Relaxed structures from a DFT study of Nb on Si's site at the C core of the basal 90° Shockley partial in SiC (P63mc)

They can include metastable forms and reference structures, such as a clean host or a free molecule. Learned potentials proposed many of the starting structures, and made any amorphous part.

The defect in the dipole's cell (C448NbSi447, charge +1), relaxed in r2SCAN:
896
Lattice="19.5304 -20.1947 -1.4829 17.7455 20.1947 1.5496 0 0 12.3107" pbc="T T T"
C 7.028 -2.962 -0.064
Si 5.342 -2.25 -0.089
C 19.104 -17.97 -0.032
Si 20.899 -17.344 -0.031
C 20.984 -15.45 -0.008
C 15.689 -15.426 -0.014
Si 17.462 -14.802 -0.007
Si 22.774 -14.824 -0.001
C 17.5 -12.909 0.014
C 22.815 -12.919 0.024
Si 15.736 -12.279 0.014
Si 21.04 -12.285 0.022
Si 26.385 -12.304 0.045
C 10.429 -10.419 0.024
C 15.737 -10.399 0.033
C 21.052 -10.39 0.04
Si 13.964 -9.784 0.033
Si 19.272 -9.761 0.04
Si 24.617 -9.743 0.049
C 8.648 -7.955 0.009
Si 10.422 -7.368 0.038
C 31.814 -5.314 0.027
Si 6.94 -4.85 -0.023
Si 28.18 -4.572 0.035
C 33.737 -2.81 -0.006
C 28.169 -2.6 0.001
Si 31.968 -2.148 -0.022
C 26.398 -10.39 0.051
C 13.942 -7.905 0.051
C 19.251 -7.864 0.059
C 24.615 -7.828 0.064
C 29.973 -7.82 0.051
Si 15.699 -7.266 0.058
Si 21.023 -7.23 0.065
Si 26.399 -7.173 0.065
C 10.416 -5.516 0.06
C 15.648 -5.383 0.08
C 20.968 -5.339 0.086
C 26.384 -5.253 0.08
Si 12.149 -4.84 0.077
Si 17.397 -4.732 0.086
Si 22.738 -4.692 0.093
C 12.101 -2.955 0.117
C 17.283 -2.838 0.108
C 22.621 -2.799 0.123
Si 10.342 -2.471 0.128
Si 15.492 -2.227 0.115
Si 20.795 -2.188 0.116
Si 26.225 -2.074 0.131
C 15.275 -0.337 0.133
C 20.576 -0.304 0.135
Si 18.773 0.322 0.122
Si 13.458 0.27 0.17
Si 24.047 0.369 0.193
C 25.841 -0.22 0.299
C 9.945 -0.635 0.359
C 8.39 -0.536 1.164
C 29.622 -0.194 1.302
C 2.937 -0.317 1.417
Si 4.76 0.299 1.376
Si 31.412 0.386 1.425
C 4.939 2.187 1.437
Si 6.77 2.777 1.444
Si 18.244 -17.333 1.509
C 23.656 -15.469 1.535
C 18.329 -15.442 1.529
Si 14.833 -14.779 1.528
Si 20.109 -14.811 1.534
C 14.857 -12.896 1.55
Si 7.766 -7.358 1.541
C 7.781 -5.499 1.527
C 4.442 -2.873 1.457
C 31 -2.757 1.53
Si 7.906 -2.395 1.467
Si 2.714 -2.213 1.457
Si 34.67 -2.184 1.527
Si 29.209 -2.049 1.5
C 34.882 -0.291 1.49
Si 36.684 0.334 1.503
C 31.587 2.274 1.498
Si 33.36 2.881 1.512
Si 28.166 3.019 1.525
C 6.82 4.682 1.496
C 28.178 4.868 1.541
Si 29.948 5.448 1.539
C 12.206 9.784 1.548
Si 10.429 10.446 1.542
Si 15.777 10.41 1.55
C 15.8 12.312 1.53
C 21.101 12.285 1.537
Si 17.585 12.933 1.529
Si 22.873 12.887 1.539
Si 12.242 12.979 1.528
C 17.646 14.825 1.508
C 22.914 14.768 1.518
Si 14.1 15.487 1.504
Si 19.435 15.452 1.505
C 19.558 17.35 1.476
Si 17.812 17.996 1.474
C 20.151 -12.913 1.556
C 25.488 -12.941 1.577
Si 13.092 -12.276 1.551
Si 18.383 -12.284 1.556
Si 23.71 -12.291 1.568
C 13.088 -10.409 1.568
C 18.389 -10.395 1.575
C 23.725 -10.387 1.583
Si 11.313 -9.813 1.567
Si 16.614 -9.768 1.576
Si 21.941 -9.753 1.583
Si 27.29 -9.74 1.593
C 11.303 -7.949 1.578
C 16.589 -7.878 1.595
C 21.928 -7.85 1.601
C 27.296 -7.814 1.6
Si 13.056 -7.307 1.593
Si 18.353 -7.245 1.601
Si 23.706 -7.207 1.606
Si 29.08 -7.166 1.589
C 13.022 -5.431 1.619
C 18.296 -5.357 1.622
C 23.665 -5.309 1.626
C 29.093 -5.233 1.576
Si 9.544 -4.937 1.601
Si 14.762 -4.768 1.624
Si 20.055 -4.715 1.629
Si 30.925 -4.657 1.563
Si 25.445 -4.643 1.63
C 10.459 2.233 1.594
C 15.937 2.2 1.64
C 21.248 2.229 1.643
C 26.43 2.389 1.637
Si 12.323 2.801 1.62
Si 17.703 2.837 1.634
Si 22.987 2.876 1.643
C 12.237 4.692 1.593
C 17.613 4.726 1.607
C 22.92 4.76 1.609
Si 8.619 5.311 1.55
Si 14.027 5.343 1.595
Si 19.38 5.365 1.605
Si 24.663 5.429 1.596
C 8.634 7.233 1.551
C 13.992 7.246 1.575
C 19.338 7.258 1.582
C 24.642 7.3 1.578
C 29.954 7.318 1.559
Si 12.205 7.875 1.565
Si 17.559 7.881 1.577
Si 22.868 7.892 1.579
Si 28.179 7.917 1.563
C 17.55 9.772 1.557
C 22.856 9.765 1.564
Si 21.089 10.396 1.557
Si 26.397 10.375 1.567
C 9.567 -3.1 1.656
C 14.666 -2.88 1.653
C 19.935 -2.822 1.652
C 25.351 -2.745 1.667
Si 12.893 -2.294 1.666
Si 18.129 -2.204 1.65
Si 23.487 -2.156 1.667
C 12.642 -0.433 1.711
C 17.921 -0.318 1.664
C 23.218 -0.279 1.718
Si 16.112 0.306 1.669
Si 21.419 0.338 1.678
Si 26.624 0.544 1.881
Nb 10.604 0.226 2.005
Si 7.459 0.214 2.816
Si 28.833 0.548 2.806
C 5.613 -0.358 2.892
C 19.104 -17.97 3.045
Si 20.899 -17.344 3.047
C 7.013 -2.985 3.006
Si 5.33 -2.259 2.986
C 32.239 -0.262 2.978
Si 2.072 0.322 2.965
Si 34.037 0.349 3.023
C 7.672 2.108 2.985
C 2.241 2.213 2.986
C 34.206 2.239 3.049
C 29.008 2.394 3.042
Si 4.051 2.83 2.984
Si 30.767 2.942 3.045
Si 5.926 5.34 3.037
C 14.977 14.843 3.046
C 20.291 14.808 3.049
Si 22.07 15.421 3.047
Si 16.779 15.466 3.043
C 16.897 17.364 3.018
C 20.984 -15.451 3.07
C 15.689 -15.426 3.064
Si 17.462 -14.803 3.07
Si 22.773 -14.824 3.077
C 17.5 -12.909 3.091
C 22.814 -12.92 3.101
Si 15.736 -12.279 3.092
Si 21.04 -12.285 3.099
Si 26.385 -12.305 3.124
C 10.428 -10.419 3.102
C 15.737 -10.399 3.111
C 21.052 -10.391 3.118
C 26.398 -10.391 3.129
Si 13.964 -9.784 3.111
Si 19.272 -9.761 3.118
Si 24.618 -9.743 3.127
C 8.647 -7.955 3.087
C 13.942 -7.905 3.129
C 19.251 -7.864 3.137
C 24.615 -7.828 3.142
C 29.973 -7.821 3.128
Si 10.42 -7.367 3.117
Si 15.699 -7.265 3.138
Si 21.023 -7.23 3.143
Si 26.399 -7.173 3.143
C 10.411 -5.513 3.142
C 31.814 -5.314 3.105
Si 6.933 -4.863 3.051
Si 28.18 -4.572 3.113
C 33.738 -2.81 3.071
C 28.17 -2.6 3.078
Si 31.968 -2.148 3.055
Si 9.508 2.749 3.145
C 9.518 4.658 3.118
C 14.931 4.709 3.141
C 20.274 4.737 3.148
C 25.545 4.831 3.135
C 30.812 4.815 3.072
Si 11.321 5.312 3.128
Si 16.71 5.354 3.14
Si 22.03 5.381 3.144
Si 27.3 5.464 3.091
C 11.309 7.229 3.106
C 16.67 7.252 3.118
C 21.995 7.267 3.122
C 27.294 7.325 3.1
Si 9.529 7.877 3.092
Si 14.886 7.878 3.112
Si 20.219 7.883 3.118
Si 25.519 7.909 3.113
C 9.536 9.795 3.081
C 14.882 9.775 3.092
C 20.207 9.767 3.099
C 25.51 9.771 3.107
Si 13.105 10.422 3.085
Si 18.438 10.404 3.092
Si 23.737 10.383 3.1
C 13.127 12.332 3.069
C 18.458 12.3 3.071
C 23.739 12.258 3.083
Si 14.92 12.947 3.066
Si 20.234 12.918 3.071
C 15.647 -5.381 3.162
C 20.968 -5.339 3.163
C 26.384 -5.254 3.157
Si 12.14 -4.83 3.161
Si 17.395 -4.732 3.166
Si 22.738 -4.692 3.171
C 12.077 -2.934 3.203
C 17.279 -2.838 3.188
C 22.62 -2.799 3.201
Si 10.302 -2.449 3.238
Si 15.486 -2.229 3.194
Si 20.794 -2.187 3.194
Si 26.225 -2.074 3.209
C 15.253 -0.339 3.219
C 20.575 -0.304 3.213
Si 18.771 0.322 3.201
C 13.229 2.164 3.179
C 18.604 2.214 3.177
C 23.866 2.26 3.189
Si 15.02 2.818 3.171
Si 20.357 2.851 3.176
Si 25.57 2.969 3.174
Si 13.429 0.266 3.257
Si 24.047 0.369 3.271
C 25.841 -0.219 3.377
C 9.699 -0.606 3.683
C 8.235 -0.598 4.259
C 29.623 -0.194 4.38
C 4.437 -2.877 4.536
Si 2.711 -2.215 4.535
C 2.928 -0.319 4.497
Si 4.745 0.295 4.463
Si 31.413 0.386 4.503
C 4.931 2.184 4.518
Si 6.761 2.776 4.535
C 18.009 19.892 4.524
Si 18.244 -17.333 4.587
C 23.655 -15.469 4.613
C 18.329 -15.442 4.606
Si 14.833 -14.779 4.606
Si 20.109 -14.812 4.612
C 14.857 -12.896 4.627
C 20.151 -12.913 4.634
Si 13.091 -12.276 4.629
Si 18.383 -12.284 4.634
Si 23.71 -12.291 4.646
C 13.088 -10.409 4.646
Si 11.313 -9.813 4.644
Si 7.765 -7.359 4.62
C 7.776 -5.5 4.607
Si 30.925 -4.657 4.641
C 31 -2.757 4.607
Si 7.855 -2.43 4.559
Si 34.67 -2.184 4.604
Si 29.209 -2.049 4.577
C 34.882 -0.291 4.567
Si 36.684 0.333 4.581
C 31.587 2.274 4.576
Si 33.36 2.881 4.59
Si 28.166 3.019 4.602
C 6.816 4.681 4.576
C 28.178 4.868 4.618
Si 8.617 5.307 4.643
Si 29.948 5.448 4.616
C 8.633 7.23 4.632
C 29.954 7.318 4.637
Si 12.204 7.872 4.644
Si 28.179 7.917 4.641
C 12.206 9.782 4.626
C 17.55 9.771 4.634
C 22.855 9.765 4.641
Si 10.43 10.445 4.62
Si 15.777 10.41 4.628
Si 21.088 10.395 4.635
Si 26.397 10.375 4.645
C 15.8 12.311 4.608
C 21.099 12.283 4.614
Si 17.584 12.932 4.606
Si 22.87 12.883 4.617
Si 12.242 12.979 4.605
C 17.645 14.825 4.585
C 22.908 14.762 4.595
Si 14.1 15.487 4.581
Si 19.435 15.451 4.582
C 19.557 17.35 4.552
Si 17.811 17.996 4.551
C 25.487 -12.941 4.655
C 18.389 -10.395 4.653
C 23.725 -10.387 4.661
Si 16.614 -9.768 4.654
Si 21.941 -9.753 4.661
Si 27.291 -9.741 4.671
C 11.302 -7.949 4.656
C 16.59 -7.878 4.673
C 21.928 -7.85 4.678
C 27.296 -7.815 4.678
Si 13.055 -7.305 4.67
Si 18.353 -7.245 4.679
Si 23.707 -7.207 4.684
Si 29.08 -7.165 4.666
C 13.019 -5.427 4.695
C 18.296 -5.357 4.7
C 23.665 -5.309 4.704
C 29.093 -5.233 4.654
Si 9.54 -4.935 4.687
Si 14.753 -4.758 4.703
Si 20.055 -4.714 4.706
Si 25.446 -4.643 4.707
C 14.647 -2.861 4.731
C 19.934 -2.821 4.729
C 25.351 -2.745 4.745
Si 18.127 -2.203 4.728
Si 23.487 -2.156 4.744
C 17.917 -0.317 4.74
C 10.502 2.09 4.709
C 15.932 2.2 4.716
C 21.248 2.229 4.72
C 26.43 2.389 4.715
Si 12.303 2.776 4.715
Si 17.7 2.837 4.71
Si 22.987 2.876 4.721
C 12.233 4.675 4.673
C 17.612 4.725 4.684
C 22.92 4.76 4.687
Si 14.021 5.336 4.675
Si 19.379 5.365 4.682
Si 24.663 5.429 4.673
C 13.99 7.241 4.652
C 19.338 7.257 4.66
C 24.642 7.3 4.656
Si 17.558 7.88 4.654
Si 22.868 7.892 4.657
C 9.541 -3.098 4.757
Si 12.863 -2.269 4.753
C 12.548 -0.38 4.825
C 23.218 -0.278 4.796
Si 16.106 0.308 4.75
Si 21.419 0.338 4.755
Si 10.682 0.194 5.021
Si 26.624 0.544 4.959
Si 7.446 0.199 5.871
Si 28.833 0.548 5.883
C 5.6 -0.364 5.977
Si 2.069 0.322 6.046
C 19.104 -17.97 6.124
Si 20.899 -17.345 6.126
C 20.983 -15.451 6.148
C 15.689 -15.426 6.141
Si 17.462 -14.802 6.148
Si 6.927 -4.869 6.137
C 6.994 -2.999 6.1
C 33.738 -2.81 6.149
Si 5.32 -2.261 6.071
Si 31.969 -2.148 6.133
C 32.239 -0.262 6.055
Si 34.037 0.349 6.101
C 7.675 2.101 6.056
C 2.239 2.213 6.066
C 34.206 2.239 6.127
C 29.008 2.394 6.119
Si 4.048 2.83 6.064
Si 30.767 2.942 6.122
C 30.812 4.815 6.15
Si 5.924 5.339 6.116
C 13.127 12.332 6.146
C 18.457 12.299 6.149
Si 14.92 12.947 6.143
Si 20.233 12.916 6.149
C 14.977 14.843 6.124
C 20.289 14.807 6.127
Si 22.068 15.417 6.126
Si 16.779 15.466 6.12
C 16.898 17.364 6.095
Si 22.772 -14.824 6.155
C 17.5 -12.909 6.169
C 22.814 -12.92 6.179
Si 15.736 -12.279 6.17
Si 21.04 -12.285 6.177
Si 26.387 -12.307 6.2
C 10.428 -10.419 6.18
C 15.736 -10.399 6.188
C 21.052 -10.39 6.195
C 26.399 -10.392 6.206
Si 13.964 -9.784 6.188
Si 19.272 -9.761 6.196
Si 24.618 -9.744 6.204
C 8.648 -7.955 6.165
C 13.942 -7.904 6.205
C 19.251 -7.864 6.214
C 24.616 -7.828 6.219
C 29.974 -7.82 6.206
Si 10.421 -7.366 6.195
Si 15.698 -7.263 6.214
Si 21.023 -7.23 6.22
Si 26.399 -7.173 6.221
C 10.413 -5.515 6.22
C 15.645 -5.377 6.237
C 20.969 -5.339 6.241
C 26.384 -5.253 6.235
C 31.814 -5.314 6.182
Si 12.14 -4.826 6.239
Si 17.394 -4.73 6.242
Si 22.738 -4.692 6.249
Si 28.18 -4.572 6.191
C 28.17 -2.6 6.156
Si 9.532 2.699 6.216
C 9.523 4.629 6.19
C 14.933 4.71 6.22
C 20.274 4.737 6.226
C 25.545 4.831 6.213
Si 11.319 5.302 6.205
Si 16.71 5.355 6.218
Si 22.03 5.381 6.221
Si 27.3 5.464 6.168
C 11.309 7.223 6.184
C 16.67 7.252 6.196
C 21.995 7.267 6.199
C 27.294 7.325 6.178
Si 9.53 7.875 6.17
Si 14.885 7.876 6.189
Si 20.219 7.882 6.195
Si 25.519 7.909 6.191
C 9.537 9.794 6.159
C 14.882 9.774 6.169
C 20.206 9.766 6.176
C 25.51 9.771 6.185
Si 13.106 10.421 6.163
Si 18.438 10.403 6.17
Si 23.736 10.382 6.178
C 23.737 12.256 6.161
C 12.079 -2.937 6.283
C 17.276 -2.836 6.264
C 22.62 -2.798 6.278
Si 10.317 -2.415 6.32
Si 15.482 -2.222 6.272
Si 20.794 -2.187 6.271
Si 26.225 -2.074 6.286
C 15.247 -0.335 6.294
C 20.575 -0.304 6.289
Si 13.423 0.279 6.339
Si 18.771 0.322 6.277
Si 24.047 0.369 6.348
C 13.24 2.171 6.263
C 18.603 2.215 6.253
C 23.866 2.26 6.266
Si 15.019 2.82 6.252
Si 20.357 2.851 6.253
Si 25.57 2.969 6.252
C 25.841 -0.22 6.454
C 9.882 -0.579 6.637
C 8.305 -0.564 7.28
C 29.622 -0.194 7.458
Si 4.748 0.294 7.54
C 4.433 -2.878 7.619
Si 7.885 -2.401 7.614
Si 2.709 -2.214 7.616
C 2.928 -0.318 7.578
C 34.883 -0.291 7.646
Si 31.412 0.386 7.58
C 4.934 2.185 7.594
Si 6.77 2.774 7.603
C 19.556 17.349 7.632
Si 17.81 17.996 7.63
C 18.007 19.891 7.603
Si 18.244 -17.333 7.665
C 23.655 -15.469 7.69
C 18.328 -15.442 7.684
Si 14.833 -14.779 7.684
Si 20.108 -14.811 7.69
C 14.857 -12.896 7.705
C 20.151 -12.913 7.712
C 25.486 -12.94 7.731
Si 13.092 -12.276 7.706
Si 18.382 -12.284 7.712
Si 23.71 -12.29 7.723
C 13.089 -10.409 7.723
C 18.389 -10.395 7.73
C 23.725 -10.386 7.739
Si 11.314 -9.813 7.721
Si 16.614 -9.768 7.731
Si 21.941 -9.753 7.738
Si 27.29 -9.74 7.748
C 11.304 -7.951 7.733
C 16.589 -7.877 7.749
Si 7.766 -7.359 7.699
Si 13.056 -7.305 7.746
Si 29.08 -7.165 7.744
C 7.779 -5.501 7.686
C 29.093 -5.232 7.731
Si 30.925 -4.657 7.718
C 31 -2.757 7.685
Si 34.671 -2.184 7.683
Si 29.209 -2.049 7.655
Si 36.684 0.333 7.661
C 31.587 2.274 7.653
Si 33.36 2.881 7.668
Si 28.166 3.019 7.68
C 6.817 4.68 7.652
C 28.178 4.867 7.696
Si 8.623 5.295 7.712
Si 29.948 5.448 7.694
C 8.635 7.225 7.706
C 13.991 7.242 7.73
C 19.338 7.258 7.737
C 24.642 7.299 7.733
C 29.954 7.318 7.714
Si 12.204 7.87 7.721
Si 17.559 7.881 7.732
Si 22.868 7.892 7.735
Si 28.179 7.917 7.718
C 12.206 9.782 7.703
C 17.55 9.771 7.712
C 22.855 9.765 7.719
Si 10.43 10.446 7.697
Si 15.777 10.41 7.705
Si 21.087 10.394 7.712
Si 26.397 10.375 7.723
C 15.8 12.311 7.685
C 21.097 12.281 7.692
Si 17.584 12.932 7.684
Si 22.868 12.88 7.695
Si 12.243 12.979 7.683
C 17.645 14.825 7.664
C 22.903 14.757 7.674
Si 14.1 15.487 7.659
Si 19.434 15.451 7.661
C 21.928 -7.85 7.756
C 27.296 -7.814 7.756
Si 18.353 -7.245 7.756
Si 23.707 -7.207 7.761
C 13.021 -5.429 7.771
C 18.296 -5.356 7.776
C 23.665 -5.309 7.781
Si 9.541 -4.928 7.76
Si 14.755 -4.757 7.78
Si 20.055 -4.714 7.783
Si 25.446 -4.643 7.785
C 9.554 -3.095 7.825
C 14.653 -2.862 7.809
C 19.934 -2.821 7.806
C 25.351 -2.744 7.822
Si 12.872 -2.265 7.829
Si 18.128 -2.203 7.804
Si 23.487 -2.156 7.821
C 17.919 -0.317 7.816
Si 16.109 0.309 7.824
Si 21.42 0.338 7.832
C 10.508 2.087 7.796
C 15.937 2.202 7.794
C 21.248 2.229 7.797
C 26.43 2.389 7.793
Si 12.304 2.775 7.792
Si 17.702 2.838 7.788
Si 22.987 2.876 7.798
C 12.236 4.675 7.752
C 17.613 4.726 7.762
C 22.92 4.76 7.764
Si 14.021 5.336 7.753
Si 19.38 5.365 7.76
Si 24.663 5.429 7.751
C 12.578 -0.378 7.906
C 23.219 -0.278 7.873
Si 26.624 0.544 8.037
Si 10.711 0.189 8.054
Si 7.492 0.209 8.923
C 5.625 -0.359 9.045
Si 28.833 0.548 8.961
Si 5.332 -2.254 9.143
C 32.239 -0.262 9.133
Si 2.075 0.322 9.126
C 7.684 2.108 9.13
C 2.241 2.214 9.144
Si 4.051 2.83 9.14
C 19.104 -17.969 9.201
Si 20.899 -17.343 9.203
C 20.983 -15.45 9.225
C 15.689 -15.426 9.219
Si 17.462 -14.802 9.226
Si 22.773 -14.823 9.232
C 17.5 -12.909 9.247
Si 15.736 -12.279 9.247
C 8.648 -7.955 9.243
Si 6.934 -4.857 9.209
C 7.013 -2.979 9.166
C 33.738 -2.81 9.227
C 28.17 -2.6 9.234
Si 31.968 -2.148 9.211
Si 34.037 0.349 9.179
C 34.206 2.239 9.205
C 29.008 2.394 9.197
Si 30.767 2.942 9.2
C 30.812 4.815 9.228
Si 5.924 5.34 9.19
Si 27.3 5.464 9.246
Si 9.53 7.878 9.244
C 9.537 9.796 9.235
C 14.882 9.775 9.247
Si 13.106 10.422 9.24
Si 18.438 10.404 9.247
C 13.127 12.332 9.224
C 18.457 12.299 9.227
C 23.738 12.256 9.239
Si 14.92 12.947 9.221
Si 20.232 12.916 9.227
C 14.977 14.843 9.202
C 20.288 14.806 9.205
Si 22.066 15.418 9.205
Si 16.779 15.466 9.199
C 16.898 17.364 9.174
C 22.814 -12.919 9.256
Si 21.04 -12.285 9.255
Si 26.385 -12.303 9.276
C 10.428 -10.419 9.257
C 15.737 -10.399 9.265
C 21.052 -10.39 9.273
C 26.397 -10.389 9.284
Si 13.964 -9.785 9.265
Si 19.272 -9.761 9.273
Si 24.617 -9.742 9.282
C 13.943 -7.905 9.282
C 19.251 -7.864 9.292
C 24.615 -7.827 9.297
C 29.973 -7.82 9.283
Si 10.422 -7.368 9.271
Si 15.699 -7.264 9.291
Si 21.023 -7.23 9.298
Si 26.399 -7.173 9.298
C 10.416 -5.518 9.293
C 15.647 -5.379 9.313
C 20.969 -5.339 9.318
C 26.384 -5.253 9.313
C 31.814 -5.314 9.26
Si 12.143 -4.829 9.313
Si 17.396 -4.73 9.319
Si 22.738 -4.692 9.326
Si 28.18 -4.572 9.268
C 17.28 -2.837 9.341
Si 15.489 -2.222 9.348
Si 20.795 -2.187 9.348
C 13.247 2.172 9.341
C 18.605 2.215 9.331
C 23.866 2.26 9.344
Si 9.54 2.703 9.283
Si 15.024 2.821 9.329
Si 20.358 2.851 9.331
Si 25.569 2.969 9.329
C 9.526 4.634 9.267
C 14.935 4.712 9.297
C 20.275 4.737 9.303
C 25.545 4.831 9.291
Si 11.32 5.305 9.28
Si 16.711 5.356 9.295
Si 22.03 5.381 9.299
C 11.309 7.226 9.261
C 16.671 7.253 9.274
C 21.995 7.267 9.277
C 27.294 7.324 9.255
Si 14.886 7.877 9.266
Si 20.219 7.883 9.273
Si 25.519 7.909 9.268
C 20.207 9.767 9.255
C 25.51 9.771 9.263
Si 23.737 10.382 9.256
C 12.088 -2.94 9.357
C 22.621 -2.799 9.355
Si 10.326 -2.416 9.383
Si 26.225 -2.074 9.364
C 15.263 -0.335 9.372
C 20.577 -0.304 9.366
Si 13.444 0.28 9.41
Si 18.774 0.322 9.353
Si 24.047 0.369 9.426
C 25.841 -0.219 9.532
C 9.906 -0.577 9.684
C 8.325 -0.551 10.355
C 29.622 -0.194 10.535
Si 4.773 0.296 10.615
Si 18.244 -17.332 10.742
C 4.444 -2.872 10.695
Si 7.898 -2.39 10.685
Si 2.717 -2.213 10.693
Si 29.209 -2.049 10.733
C 2.944 -0.317 10.657
C 34.882 -0.291 10.724
Si 36.684 0.334 10.737
Si 31.412 0.386 10.658
C 4.941 2.187 10.671
C 31.587 2.274 10.731
Si 6.772 2.778 10.673
Si 33.36 2.881 10.745
C 6.818 4.684 10.726
C 17.645 14.825 10.742
Si 14.1 15.487 10.737
Si 19.435 15.452 10.74
C 19.556 17.35 10.712
Si 17.811 17.996 10.709
C 18.01 19.892 10.683
C 23.657 -15.468 10.767
C 18.328 -15.441 10.762
Si 14.833 -14.779 10.762
Si 20.109 -14.811 10.767
C 14.857 -12.896 10.783
C 20.151 -12.913 10.789
C 25.488 -12.94 10.809
Si 13.092 -12.276 10.784
Si 18.383 -12.284 10.789
Si 23.71 -12.291 10.801
C 13.089 -10.409 10.8
C 18.389 -10.395 10.808
C 23.725 -10.386 10.816
Si 11.314 -9.813 10.799
Si 16.614 -9.768 10.808
Si 21.941 -9.753 10.816
Si 27.29 -9.739 10.826
C 11.304 -7.951 10.81
C 16.59 -7.879 10.827
C 21.928 -7.85 10.834
C 27.296 -7.814 10.833
Si 7.765 -7.356 10.775
Si 13.057 -7.308 10.823
Si 18.353 -7.245 10.833
Si 23.706 -7.207 10.839
Si 29.08 -7.165 10.821
C 7.779 -5.497 10.762
C 13.024 -5.434 10.846
C 29.093 -5.232 10.809
Si 9.543 -4.937 10.829
Si 30.925 -4.657 10.796
C 31 -2.757 10.763
Si 34.67 -2.184 10.76
Si 28.166 3.019 10.758
C 12.238 4.679 10.829
C 17.615 4.727 10.84
C 22.92 4.76 10.842
C 28.178 4.867 10.774
Si 8.618 5.315 10.777
Si 14.024 5.338 10.829
Si 19.38 5.366 10.838
Si 24.663 5.429 10.829
Si 29.948 5.448 10.772
C 8.633 7.236 10.779
C 13.992 7.244 10.808
C 19.339 7.258 10.815
C 24.642 7.299 10.811
C 29.954 7.318 10.792
Si 12.205 7.874 10.797
Si 17.559 7.881 10.809
Si 22.868 7.892 10.813
Si 28.179 7.917 10.796
C 12.207 9.784 10.781
C 17.55 9.772 10.79
C 22.855 9.765 10.797
Si 10.43 10.446 10.774
Si 15.777 10.41 10.782
Si 21.088 10.395 10.79
Si 26.397 10.375 10.801
C 15.8 12.312 10.763
C 21.099 12.283 10.77
Si 17.584 12.932 10.762
Si 22.87 12.884 10.772
Si 12.243 12.979 10.76
C 22.909 14.763 10.751
C 18.297 -5.357 10.854
C 23.665 -5.309 10.859
Si 14.758 -4.76 10.856
Si 20.056 -4.715 10.861
Si 25.445 -4.643 10.863
C 9.56 -3.106 10.886
C 14.66 -2.865 10.885
C 19.936 -2.822 10.884
C 25.351 -2.744 10.9
Si 12.882 -2.271 10.899
Si 18.131 -2.203 10.882
Si 23.487 -2.156 10.899
C 17.927 -0.317 10.893
Si 16.121 0.308 10.899
Si 21.419 0.338 10.911
C 10.513 2.093 10.873
C 15.94 2.201 10.872
C 21.248 2.229 10.875
C 26.43 2.389 10.87
Si 12.311 2.78 10.866
Si 17.704 2.838 10.866
Si 22.987 2.876 10.876
C 12.6 -0.382 10.973
C 23.218 -0.279 10.951
Si 10.757 0.197 11.081
Si 26.623 0.544 11.114
Si 7.53 0.226 12.009
Si 28.833 0.548 12.039
C 5.655 -0.354 12.133
C 32.239 -0.262 12.211
Si 2.075 0.323 12.199
C 7.69 2.122 12.207
C 2.242 2.214 12.22
Si 4.052 2.831 12.215
Si 34.036 0.349 12.257
C 34.206 2.239 12.282
C 29.008 2.394 12.275
Si 9.524 2.761 12.326
Si 30.767 2.942 12.278
C 9.518 4.669 12.326
C 30.812 4.815 12.305
Si 5.926 5.34 12.267
Si 27.3 5.464 12.324
C 11.31 7.233 12.338
C 27.294 7.325 12.333
Si 9.529 7.879 12.321
Si 14.886 7.878 12.343
Si 25.519 7.909 12.346
C 9.536 9.797 12.314
C 14.882 9.776 12.324
C 20.207 9.768 12.332
C 25.51 9.771 12.341
Si 13.106 10.422 12.318
Si 18.438 10.404 12.325
Si 23.737 10.383 12.334
C 13.127 12.332 12.302
C 18.458 12.3 12.304
C 23.739 12.258 12.316
Si 14.92 12.947 12.299
Si 20.234 12.918 12.304
C 14.977 14.843 12.279
C 20.292 14.809 12.283
Si 22.072 15.422 12.282
Si 16.779 15.466 12.276
C 16.897 17.364 12.252
C 13.249 2.169 12.417
C 18.604 2.214 12.41
C 23.866 2.26 12.422
Si 15.027 2.821 12.405
Si 20.358 2.851 12.409
Si 25.57 2.969 12.407
C 14.936 4.712 12.375
C 20.274 4.737 12.382
C 25.545 4.831 12.368
Si 11.319 5.318 12.351
Si 16.712 5.356 12.373
Si 22.03 5.381 12.377
C 16.671 7.253 12.351
C 21.995 7.267 12.355
Si 20.22 7.883 12.351
C 18.011 19.892 13.758
